DFT results

With r2SCAN+rVV10//rev-vdW-DF2, we obtain for Ru(CH3)(CO)2 adsorbed on Ru(0001) (remark: the same calculation in rev-vdW-DF2 missed its lab check) a formation energy ΔEf with respect to solid ruthenium and gaseous CH4, H2O and H2 of 3.37 eV.
With RPBE//rev-vdW-DF2, we obtain for Mo(CH2CHCHCH2)(CH2CHCHCH) adsorbed on the Mo(110) surface (remark: the same calculation in rev-vdW-DF2 missed its lab check) a ΔEf (vs. Mo(s), CH4(g), H2(g)) of 8.45 eV.